Computed values

| Formula | Space group | System | Functional | Calculated minimum direct band gap [eV] | lab value |
|---|---|---|---|---|---|
| ZnSe (zinc selenide) | R3m | (11-20) facet, film thickness 6.0 Å | HSEsol | 3.101 | bulk ZnSe (cubic, F-43m): band gap = 2.8 eV |
| TaTlF6(001) surface | Fm-3m | film thickness 9.4 Å | HSE | 6.996 | - |